First-principles data

- Sc3PbN [Pm-3m]: r2SCAN+rVV10 cell volume per atom 17.7 Å³ per atom
- BaSnO₂ [Pmmn]: HSE06 computed band gap 2.10 eV
- Pb₈Ti₇SiO₂₄ [Pm3̄m]: HSE06 ΔEf -2.27 eV/atom
- Mg5In [R32], (0001) surface: r2SCAN (remark: on the Mg side of (0001), next to Mg) activation barrier Ea for dissociative adsorption of H₂(g) calculated with the r2SCAN functional 1.019 eV, adsorption energy ΔE_ads of H₂ dissociated into neighboring fragments, calculated with r2SCAN -0.21 eV, H₂ dissociation TS energy (r2SCAN) 1.02 eV